According to r2SCAN, the (0 1 1) facet of calcium pentafluoroaluminate (CaAlF<sub>5</sub>) (P2<sub>1</sub>/c, No. 14) (top layer F, then 2 F and Al, from the bulk band edges) has an E<sub>vac</sub> − E<sub>CBM</sub> of 0.86 eV.
At the HSE06 level, the (1 1 1) facet of auric oxide (Au<sub>2</sub>O<sub>3</sub>) (Fdd2, No. 43) (top layer O, then Au, from the bulk band edges) shows an E<sub>vac</sub> − E<sub>CBM</sub> of 5.35 eV.
According to r2SCAN+rVV10, the (001) surface of BaSb2F12 (P-1) (ending in F over F and F, from the bulk band edges) has an E<sub>vac</sub> − E<sub>CBM</sub> of 5.41 eV.
At the HSE06 level, the ordered CdTe<sub>0.25</sub>Se<sub>0.75</sub> (1 0 0) surface (P-43m, No. 215) (top layer half a plane of Cd, then 2 Se, from the bulk band edges) shows an E<sub>vac</sub> − E<sub>CBM</sub> of 4.45 eV.